Simulation summary

Task: estimate the revPBE+D3(BJ) result for Li₄Ag₄S₃O (space group Imm2) (remark: doubtful: it includes the strain energy of another functional's geometry).
Answer: mixing enthalpy with respect to I4/mmm LiAgO and I4/mmm LiAgS 35.17 meV per atom